We ran r²SCAN+U on rhombohedral K2NaV3F12 (space group R-3) and found that its on-site magnetic moment m_V is 1.51 μ_B.
We ran r2SCAN on Ti2CrPt2CuAl2 (space group P-4m2) and found that its Ti 3d PDOS at E_F (states/eV/Ti atom) is 0.47, its Cr 3d PDOS at E_F (states/eV/Cr atom) is 0.78, its Pt 5d PDOS at E_F (states/eV/Pt atom) is 0.17, its Cu 3d PDOS at E_F (states/eV/Cu atom) is 0.090 and its Al 3p PDOS at E_F (states/eV/Al atom) is 0.15.
When rhombohedral Zn2Sc2O5 (space group R3m) is calculated with r²SCAN shifted to the HSE06 gap, the static index of refraction (electronic only) is 1.94, the electronic part of the relative permittivity (ε_el) is 3.76, the index of refraction at 589 nm is 1.98, the long-wavelength birefringence is 0.046, the birefringence Δn at 589 nm is 0.048 and the Abbe number is 33.
We ran r²SCAN+rVV10 on orthorhombic LiTlTeSe3 (space group Cmcm) and found that its Li-site V_zz is 0.04 ×10²¹ V/m², its η_Q(Li) is 0.98, its magnitude of C_Q(Li) is 0.039 MHz, its maximum lithium nuclear quadrupole resonance (NQR) frequency is 0.022 MHz, its Tl-site V_zz is -4.77 ×10²¹ V/m² and its η_Q(Tl) is 0.61.
We ran r²SCAN+rVV10 on Zn(BF4)2 (space group C2/m) and found that its effective mass of holes in a direction inclined at 12° to [10−1] is 6.0 mₑ, its effective mass of holes in a direction inclined at 25° to [101] is 30 mₑ and its hole effective mass along the b axis is 33 mₑ.
We ran r2SCAN on trigonal Ba3CdGe2O8 (space group P-3m1) and found that its formation energy is -2.4 eV/atom.
We ran r2SCAN on tetragonal LaMnIrGe2 (space group I-4m2) and found that its number of electrons in occupied 5d states per La atom is 2.3, its barycentre of the filled part of the La 5d band referenced to the Fermi energy is -2.78 eV, its number of electrons in occupied 4f states per La atom is 0.2, its barycentre of the filled part of the La 4f band referenced to the Fermi energy is -2.13 eV, its number of electrons in occupied 3d states per Mn atom is 5.6 and its barycentre of the filled part of the Mn 3d band referenced to the Fermi energy is -3.12 eV.
We ran r2SCAN on cubic Mg4Co7P6 (space group Im-3m) and found that its reflectance at a wavelength of 450 nm is 49 %, its reflectance at a wavelength of 550 nm is 55 %, its reflectance at a wavelength of 633 nm is 53 % and its reflectance at a wavelength of 650 nm is 54 %.
We ran r2SCAN on trigonal Ga2Al4O9 (space group P-3c1) and found that its Ga-site V_zz is 2.54 ×10²¹ V/m², its η_Q(Ga) is 0.00, its magnitude of C_Q(Ga) is 10.5 MHz and its maximum gallium nuclear quadrupole resonance (NQR) frequency is 5.26 MHz.
When hexagonal SrTl2 (space group P6_3/mmc) is calculated with r2SCAN, the ρλ along the worst axis is 48.7 ×10⁻¹⁶ Ω m².
When vacancy-ordered double perovskite cesium hexabromohafnate is calculated with r²SCAN+rVV10, the Cs-site V_zz is 0.00 ×10²¹ V/m², the Hf-site V_zz is 0.00 ×10²¹ V/m², the Br-site V_zz is 12.7 ×10²¹ V/m², the η_Q(Br) is 0.00, the magnitude of C_Q(Br) is 95.1 MHz and the maximum bromine nuclear quadrupole resonance (NQR) frequency is 47.6 MHz.
When tetragonal Ir5In2Sn5 (space group I4mm) is calculated with r2SCAN, the real dielectric function ε_1(633 nm) is 8.4 and the imaginary part of the relative permittivity at 633 nm is 16.
We ran r2SCAN on orthorhombic Nb2VIr (space group Ama2) and found that its mean Bader atomic volume of niobium is 14.5 Å³, its mean Bader atomic volume of vanadium is 11.2 Å³ and its mean Bader atomic volume of iridium is 23.5 Å³.
When BiInSe3 (space group Pnma) is calculated with r²SCAN+rVV10, the ∂E_g/∂p is -59.1 meV/GPa, the computed ∂E_g/∂(ln V) is 2.09 eV, the computed volume deformation potential of the minimum direct band gap is 2.30 eV and the K is 35.4 GPa.
We ran r2SCAN on tetragonal LaY3Ag2 (space group P4/mmm) and found that its formation energy is -0.2 eV/atom.
We ran r²SCAN+rVV10 on trigonal NiPtTe2 (space group P3m1) and found that its bare conduction-electron plasma energy E_p is 4.81 eV, its smallest principal value of unscreened ħω_p is 3.34 eV, its position of the lowest plasmon resonance is 17.78 eV, its −ε_1/ε_2 at 633 nm is 0.25, its percentage of solar radiation absorbed by an opaque slab is 44 % and its visible light transmittance of a 10 nm film is 35 %.
When monoclinic CsThSe2F (space group P2_1/m) is calculated with r²SCAN+rVV10, the m_e* (DOS) is 2.6 mₑ, the conduction band effective density of states N_c at room temperature is 1e+20 cm⁻³, the CB1–CB2 separation is 0.24 eV, the effective hole mass is 3.1 mₑ, the density-of-states mass m_d* for holes is 5.2 mₑ and the valence-band effective DOS at room temperature is 2.9e+20 cm⁻³.
We ran r²SCAN+U on trigonal Mg2Mn2Ta2O9 (space group P-3c1) and found that its valence-band separation E_v1 − E_v2 within the VBM spin channel is 0.00 eV.
When tetragonal Ca4Mg3Al (space group P4/mmm) is calculated with r2SCAN, the reflectance at a wavelength of 450 nm is 56 %, the reflectance at a wavelength of 550 nm is 60 %, the reflectance at a wavelength of 633 nm is 60 % and the reflectance at a wavelength of 650 nm is 60 %.
When ScMoMn4 (space group F-43m) is calculated with r2SCAN, the total magnetic moment per atom is 0.0 Bohr magnetons per atom.
We ran r²SCAN+U on tetragonal Ba2Ti2O5 (space group P4/mmm) and found that its bare plasma frequency ω_pl is 1.39 eV, its rms electron group velocity at E_F is 2.87 ×10⁵ m/s, its ρ_0λ product is 75.1 ×10⁻¹⁶ Ω m², its minimum plasma frequency is 0.49 eV, its ħω_p (max) is 1.67 eV and its electrical resistivity times electron mean free path (ρ·λ) for transport along the best axis is 52.8 ×10⁻¹⁶ Ω m².
We ran r2SCAN on hexagonal DyMnGa (space group P-62m) and found that its Dy 5d PDOS at E_F (states/eV/Dy atom) is 0.46, its Mn 3d PDOS at E_F (states/eV/Mn atom) is 0.42, its Ga 4s PDOS at E_F (states/eV/Ga atom) is 0.009 and its Ga 4p PDOS at E_F (states/eV/Ga atom) is 0.24.
When chalcocyanite (cupric sulfate) is calculated with r2SCAN, the C44 is 36.6 GPa, the C55 is 50.0 GPa and the C66 is 33.7 GPa.
When tetragonal YPd2P2 (space group P4/nmm) is calculated with r2SCAN, the average Bader charge of Y is 1.82 e, the average Bader charge of Pd is -0.41 e and the average Bader charge of P is -0.50 e.
We ran r2SCAN on trigonal PaRhSbH (space group P3m1) and found that its m_e* (DOS) is 9.0 mₑ, its conduction band effective density of states N_c at room temperature is 6.8e+20 cm⁻³, its CB1–CB2 separation is 0.08 eV, its effective hole mass is 1.3 mₑ, its density-of-states mass m_d* for holes is 3.3 mₑ and its valence-band effective DOS at room temperature is 1.5e+20 cm⁻³.
We ran HSE06 on Rb4BiPa3O12 (space group Im-3m) and found that its computed band gap E_g is 2.9 eV.
When monoclinic Sr3Ni4Ga2 (space group C2/m) is calculated with r2SCAN, the real dielectric function ε_1(633 nm) is -3.6 and the imaginary part of the relative permittivity at 633 nm is 12.
When triclinic C18H34N4NiO14 (space group P-1) is calculated with r²SCAN+rVV10 shifted to the HSE06 gap, the static index of refraction (electronic only) is 1.64, the electronic part of the relative permittivity (ε_el) is 2.69, the index of refraction at 589 nm is 1.67, the long-wavelength birefringence is 0.279, the birefringence Δn at 589 nm is 0.309 and the Abbe number is 32.
We ran r2SCAN on the 237Np Mössbauer spectrum of orthorhombic NpMoO4 (space group Cmmm) and found that its δ(Np) relative to NpAl2 is -28 mm/s.
We ran r²SCAN+U+rVV10 on triclinic C8H16CoO12 (space group P-1) and found that its m_e* (DOS) is 4.1 mₑ, its conduction band effective density of states N_c at room temperature is 2.1e+20 cm⁻³, its energy difference from the first conduction band to the next with the same spin is 0.21 eV, its effective hole mass is 2.6 mₑ, its density-of-states mass m_d* for holes is 3.9 mₑ and its valence-band effective DOS at room temperature is 1.9e+20 cm⁻³.
We ran r²SCAN+rVV10 shifted to the HSE06 gap on Rb5KCl6 (space group C2/m) and found that its static index of refraction (electronic only) is 1.54, its electronic part of the relative permittivity (ε_el) is 2.38, its index of refraction at 589 nm is 1.56, its long-wavelength birefringence is 0.000, its birefringence Δn at 589 nm is 0.000 and its Abbe number is 51.
When orthorhombic Ba2Ni2Cu (space group Immm) is calculated with r2SCAN, the ρλ along the worst axis is 57.3 ×10⁻¹⁶ Ω m².